Simulation summary

wurtzite-type AlN with zinc substituted on 16.7% and zirconium on 16.7% of the cation sites, (0001) film, biaxial strain ε = +3%, one Al₃₂Zn₈Zr₈N₄₈ quasirandom cell, lowest-lying unconstrained +P to −P path found, 48 f.u.
functional: DFT-LDA
remark: not checked against measurements
switching barrier: 55.4 meV per formula unit